Calculated properties

Compound; Symmetry; Method; Result
MnO₄Zr; P2/c; r²SCAN+U; "C44 66.3 GPa; C55 119 GPa; C66 113 GPa; C15 -9.8 GPa; C25 -63.4 GPa; C35 -22.9 GPa"
Ba9Sc2Si6O24; R-3; r2SCAN; C15 -5.7 GPa
BaIn₂Si₂; Cmcm; r2SCAN; "C11 87.8 GPa; C12 29.8 GPa; C13 34.3 GPa; C22 93.4 GPa; C23 30.7 GPa; C33 79.4 GPa"
C₁₂H₁₂CuN₁₀O₆; P1̄; r²SCAN+rVV10; "C24 -1.3 GPa; C25 -1.7 GPa; C26 0.9 GPa; C34 3.2 GPa; C35 3.3 GPa; C36 0.2 GPa"
Cs2Cu2Sb2Se5; P-1; r²SCAN+rVV10; "C24 1.4 GPa; C25 -0.3 GPa; C26 -0.3 GPa; C34 -2.2 GPa; C35 -6.1 GPa; C36 -0.1 GPa"
InSbTe3; R3m; r²SCAN+rVV10; "C11 66.9 GPa; C12 29.8 GPa; C13 18.5 GPa; C33 31.8 GPa; C44 6.0 GPa; C14 2.0 GPa"
Cr2FeGaN; P4/mmm; r2SCAN; "C11 252 GPa; C12 50.0 GPa; C13 71.0 GPa; C33 293 GPa; C44 57.9 GPa; C66 49.8 GPa"
CaNb₃S₆; P6₃22; r2SCAN; "C11 167 GPa; C12 44.1 GPa; C13 25.9 GPa; C33 100 GPa; C44 27.6 GPa"
Sr2CaSbO6; P21/c; r2SCAN; "C11 187 GPa; C12 90.5 GPa; C13 73.7 GPa; C22 177 GPa; C23 67.3 GPa; C33 198 GPa"
I₆Rb₄Yb; R3̄c; r²SCAN+rVV10; "C11 21.9 GPa; C12 9.0 GPa; C13 7.9 GPa; C33 25.1 GPa; C44 9.1 GPa; C14 0.6 GPa"
O₁₂Pb₂V₅; P2/c; r²SCAN+U; "C11 197 GPa; C12 42.2 GPa; C13 61.0 GPa; C22 42.0 GPa; C23 38.0 GPa; C33 195 GPa"
MnO₆SbZn₂; P1; r²SCAN+U; "C11 328 GPa; C12 159 GPa; C13 131 GPa; C22 277 GPa; C23 106 GPa; C33 264 GPa"